Simulation summary

* AsSSc4SeTe in P2/m: BEEF-vdW (remark: doubtful: it includes the strain energy of another functional's geometry) ΔH_f -1.5 eV per atom
* ordered ZnSiSb0.5P0.5As in C2: PBEsol ΔH_f -0.1 eV per atom
* NbRe2Se2Te4 in P3m1: PBEsol (remark: doubtful: it includes the strain energy of another functional's geometry) ΔH_f -0.1 eV per atom
* Sr2CuO2I in R-3m: PBEsol ΔH_f -2.0 eV per atom
* Hg2Pb3S3Se2 in Imm2: PBEsol ΔH_f -0.3 eV per atom
* NiRu2Ti in P4/mmm: LDA ΔH_f -0.3 eV per atom
* Y2NiZn in P4/mmm: r2SCAN+rVV10 ΔH_f -0.4 eV per atom
* Ag8BiIn3 in R3m: r2SCAN+SOC ΔH_f 0.0 eV per atom
* AgCu6 in R-3m: MACE-MPA-0 (machine-learned potential) ΔH_f 0.1 eV per atom
* Al2Ge8H26N4 in P-1: LDA (remark: doubtful: it includes the strain energy of another functional's geometry) ΔH_f -0.1 eV per atom
* CsI5Zn2 in C2: r2SCAN ΔH_f -1.1 eV per atom
* Co8Pt in I4/mmm: HSE06 ΔH_f -0.2 eV per atom
* CdPb3Se4 in I-42m: MACE-MPA-0 (machine-learned potential) ΔH_f -0.4 eV per atom
* Ba2Cu3Ga4Pd in P-4m2: r2SCAN+SOC ΔH_f -0.4 eV per atom
* NbRb3Te4 in I-43m: MACE-MPA-0 (machine-learned potential) ΔH_f -0.8 eV per atom
* Fe5GaAl4 in P4/mmm: PBEsol ΔH_f -0.3 eV per atom
* S6TiZr2 in P-31c: optB88-vdW (remark: doubtful: it includes the strain energy of another functional's geometry) ΔH_f -1.9 eV per atom
* Sn3HfSSe7 in Cm: r2SCAN+SOC (remark: doubtful: it includes the strain energy of another functional's geometry) ΔH_f -0.7 eV per atom
* Ag2CuIn2Ni in P3m1: SevenNet-0 (machine-learned potential) ΔH_f 0.0 eV per atom
* Eu3Mg4Y in P4/mmm: HSE06 ΔH_f -0.1 eV per atom
* ordered LuIn0.5Ga0.5 in P4/mmm: HSE06 ΔH_f -0.5 eV per atom
* EuGe3Pd in I4mm: MACE-MPA-0 (machine-learned potential) ΔH_f -0.6 eV per atom
* ordered RbKZnSi0.5Ge0.5 in Cm, Cm ordered phase, 50% dissimilar pairs: PET-MAD-S 1.6 (machine-learned potential) ΔH_f -0.1 eV per atom
* FH5Rb2Sn in I4mm: PBEsol ΔH_f -0.5 eV per atom
* Se4Sn2Te2V in P3m1: LAK (remark: doubtful: it includes the strain energy of another functional's geometry) ΔH_f -0.1 eV per atom
* HfIr2NiGe2 in P-4m2: MS1 (remark: doubtful: it includes the strain energy of another functional's geometry) ΔH_f -0.3 eV per atom
* AlRhU in P-62m: r2SCAN (remark: doubtful) ΔH_f -0.7 eV per atom
* C2SbSnZr4 in P-6m2: AM05 (remark: doubtful: it includes the strain energy of another functional's geometry) ΔH_f -0.9 eV per atom
* Zr2V2C3 in R3m: SCAN+rVV10 (remark: doubtful: it includes the strain energy of another functional's geometry) ΔH_f -0.6 eV per atom
* AgAlSe2 in P42/m: SevenNet-0 (machine-learned potential) ΔH_f -0.6 eV per atom
* In4O8Si in C2/m: PBEsol ΔH_f -1.8 eV per atom
* Al4FeLa in Pmma: PET-OMat-S (machine-learned potential) ΔH_f -0.4 eV per atom